Calculated properties

formula	case	method	remark	calculated mean energy of the I p level in the gap (above the valence band edge) [eV]	calculated bottom of the I p level in the gap (above the valence band edge) [eV]	calculated top of the I p level in the gap (above the valence band edge) [eV]	filling of the I p level in the gap [%]	share on I of the I p level in the gap [%]
monoclinic β polymorph of Ga2O3 (C2/m) with O-site I doping (site fraction 5.56%, dopant density 3.2×10²¹/cm³)	neutral dopant array, 3 Ga nearest neighbours (1 tetrahedral), unrelaxed cell (undoped r2SCAN lattice), SOC off	HSE06 on r2SCAN geometries	not checked against measurements; the valence band edge is ill-defined	0.86	0.06	1.49	100	44